{"compound": "monoclinic Bi2In3O8", "space_group": "C2/m", "method": "r2SCAN", "ρ [g cm⁻³]": 7.81, "ΔE vs. competing phases [meV atom⁻¹]": 101, "atomization energy per atom [eV per atom]": 4.13, "density of states at the Fermi energy [per eV per atom]": 0.33}
{"compound": "V3GeC", "space_group": "Cmcm", "method": "r2SCAN", "formation energy [eV per atom]": -0.54}
{"compound": "trigonal MgHfTeO6(11-20) surface", "space_group": "P312", "method": "r2SCAN", "E_vac − E_VBM [eV]": 7.82}
{"compound": "rhombohedral Ga2PSe", "space_group": "R3m", "method": "r2SCAN+rVV10", "computed bandgap energy [eV]": 0.89}
{"compound": "K3Ta3O6(BO3)2", "space_group": "P-62m", "method": "r2SCAN", "net magnetization [μB per atom]": 0.00}
{"compound": "orthorhombic zinc monoantimonide (ZnSb)", "space_group": "Pnnm", "method": "r2SCAN", "net magnetization [μB per atom]": 0.00}
{"compound": "Tl2Ti2O7", "space_group": "C2/m", "method": "r2SCAN with the gap of HSE06, with independent particles", "imaginary refractive index k of the film at 248 nm": 0.67, "real part of the film's complex refractive index at 248 nm": 2.65}
{"compound": "Lu2CrSbO7", "space_group": "C2/c", "method": "r2SCAN+U", "remark": "the magnetic order is undecided", "maximum on-site magnetic moment [μ_B]": 2.45, "saturation magnetic polarisation Js [T]": 0.27, "energy gain of the FM state over the most stable alternative spin configuration [meV per magnetic atom]": 0.0}